Simulation summary

At the CHGNet 0.3.0 (machine-learned potential) level, a sheet of B3PN2 (remark: doubtful: the cell and its end members may not have kept one structure) shows a mixing enthalpy ΔH<sub>mix</sub> with respect to BN and BP in the same 2D structure of 311.2 meV per atom.
At the DFT (PBE) level, a sheet of B4PN3 (remark: doubtful: the cell and its end members may not have kept one structure) shows a mixing enthalpy ΔH<sub>mix</sub> with respect to BN and BP in the same 2D structure of 374.3 meV per atom.
According to WC, a sheet of B3P2N (remark: doubtful: it includes the strain energy of another functional's geometry) has a mixing enthalpy ΔH<sub>mix</sub> with respect to BN and BP in the same 2D structure of 152.6 meV per atom.
At the GFN1-xTB (tight binding) level, a sheet of B6P5N (remark: doubtful: the cell and its end members may not have kept one structure) shows a mixing enthalpy ΔH<sub>mix</sub> with respect to BN and BP in the same 2D structure of 134.7 meV per atom.
At the MACE-MPA-0 (machine-learned potential) level, a nanosheet of B4 N1 P3 (remark: doubtful: the cell and its end members may not have kept one structure) shows a mixing enthalpy ΔH<sub>mix</sub> with respect to BN and BP in the same 2D structure of 300.6 meV per atom.